Within r²SCAN+U, SrPuO2Br (P21/m) is found to have a Pu 6d orbital occupancy per atom of 1.3, a mean energy of the filled plutonium 6d states measured from the valence band edge of -4.23 eV, a Pu 5f orbital occupancy per atom of 5.2, a mean energy of the filled plutonium 5f states measured from the valence band edge of -0.75 eV, an O 2p orbital occupancy per atom of 4.9 and a mean energy of the filled oxygen 2p states measured from the valence band edge of -3.54 eV.
TlAsO4 (Cmcm) was studied in r²SCAN, where its As 4p orbital occupancy per atom equals 1.2, its mean energy of the filled arsenic 4p states measured from the valence band edge equals -4.47 eV, its O 2p orbital occupancy per atom equals 4.9 and its mean energy of the filled oxygen 2p states measured from the valence band edge equals -2.36 eV.
Sr₂Al₂Br (R-3m, rhombohedral) was studied in r²SCAN+rVV10, where its Al 3p orbital occupancy per atom equals 2.9, its occupied Al 3p band center relative to the Fermi level equals -2.02 eV, its Br 4p orbital occupancy per atom equals 5.7 and its occupied Br 4p band center relative to the Fermi level equals -6.01 eV.
Within r²SCAN, HfTa₅Mo₆ (Immm, orthorhombic) is found to have a Hf 5d orbital occupancy per atom of 3.0, an occupied Hf 5d band center relative to the Fermi level of -1.83 eV, a Ta 5d orbital occupancy per atom of 3.9, an occupied Ta 5d band center relative to the Fermi level of -1.99 eV, a Mo 4d orbital occupancy per atom of 5.3 and an occupied Mo 4d band center relative to the Fermi level of -1.88 eV.
Within r²SCAN, Y₃Pt₁₂Sb (P4/mmm, tetragonal) is found to have a Sb 5p orbital occupancy per atom of 3.0 and an occupied Sb 5p band center relative to the Fermi level of -5.84 eV.
Sc₇Mg₅ (Cm, monoclinic) was studied in r²SCAN, where its Sc 3d orbital occupancy per atom equals 2.0 and its occupied Sc 3d band center relative to the Fermi level equals -0.88 eV.
Within r²SCAN, Y₂IrSb (Amm2, orthorhombic) is found to have a Sb 5p orbital occupancy per atom of 3.8 and an occupied Sb 5p band center relative to the Fermi level of -3.02 eV.
TaMo (Cmmm, orthorhombic) was studied in r²SCAN, where its Ta 5d orbital occupancy per atom equals 4.0, its occupied Ta 5d band center relative to the Fermi level equals -2.03 eV, its Mo 4d orbital occupancy per atom equals 5.2 and its occupied Mo 4d band center relative to the Fermi level equals -2.15 eV.
Within r²SCAN, AcMg₂VN₄ (Pmn2₁, orthorhombic) is found to have a N 2p orbital occupancy per atom of 4.3 and a mean energy of the filled nitrogen 2p states measured from the valence band edge of -1.99 eV.
Within r²SCAN, Nd₃NiGaSe₇ (P6₃, hexagonal) is found to have a Nd 5d orbital occupancy per atom of 1.8, a Ni 3d orbital occupancy per atom of 8.5, a mean energy of the filled nickel 3d states measured from the valence band edge of -2.24 eV, a Ga 4s orbital occupancy per atom of 1.0, a mean energy of the filled gallium 4s states measured from the valence band edge of -7.33 eV and a Ga 4p orbital occupancy per atom of 1.7.
CaIr2Si (I41/amd) was studied in r²SCAN, where its Ir 5d orbital occupancy per atom equals 8.2, its occupied Ir 5d band center relative to the Fermi level equals -3.14 eV, its Si 3p orbital occupancy per atom equals 2.9 and its occupied Si 3p band center relative to the Fermi level equals -4.28 eV.
Within r²SCAN+U+rVV10, RbTlCoBr₄ (P2₁/m, monoclinic) is found to have a Rb 4p orbital occupancy per atom of 6.0, a mean energy of the filled rubidium 4p states measured from the valence band edge of -9.36 eV, a Tl 6s orbital occupancy per atom of 2.0, a mean energy of the filled thallium 6s states measured from the valence band edge of -3.26 eV, a Tl 6p orbital occupancy per atom of 0.8 and a Co 3d orbital occupancy per atom of 7.3.
Sc₈NiSn₂ (C2/m, monoclinic) was studied in r²SCAN, where its Sn 5p orbital occupancy per atom equals 3.5 and its occupied Sn 5p band center relative to the Fermi level equals -2.69 eV.
NiPt₃Al (Cmcm, orthorhombic) was studied in r²SCAN, where its Ni 3d orbital occupancy per atom equals 8.7, its occupied Ni 3d band center relative to the Fermi level equals -2.07 eV, its Pt 5d orbital occupancy per atom equals 9.0, its occupied Pt 5d band center relative to the Fermi level equals -3.71 eV, its Al 3p orbital occupancy per atom equals 2.3 and its occupied Al 3p band center relative to the Fermi level equals -4.91 eV.
RbCaVS₄ (P2₁/m, monoclinic) was studied in r²SCAN+rVV10, where its Rb 4p orbital occupancy per atom equals 6.0, its mean energy of the filled rubidium 4p states measured from the valence band edge equals -9.86 eV, its V 3d orbital occupancy per atom equals 3.7, its mean energy of the filled vanadium 3d states measured from the valence band edge equals -2.37 eV, its S 3p orbital occupancy per atom equals 4.8 and its mean energy of the filled sulfur 3p states measured from the valence band edge equals -1.84 eV.
C₄H₁₄Br₂N₂ (P2₁/c, monoclinic) was studied in r²SCAN+rVV10, where its Br 4p orbital occupancy per atom equals 5.7 and its mean energy of the filled bromine 4p states measured from the valence band edge equals -0.46 eV.